Calculated properties

formula & space group & case & theory & calculated E$_{g}$^dir [eV] & expt. \\
\hline
CeTi2O6 & P-31m & (11-20) surface, 7.6 Å film & HSE06 & 3.477 & bulk CeTi2O6 (C2/m): band gap 2.7 eV \\
CaAlSiH & P3m1 & (11-20) slab, 6.2 Å thick layer & HSE12 & 1.439 & - \\
Mg$_{2}$Cd$_{3}$SeTe$_{4}$ & R3m & (11-20) slab, 6.8 Å thick layer & TASK & 2.941 & - \\
In3Al2N3P2 & Cm & (010) surface, 5.4 Å film & HSE06 & 1.754 & - \\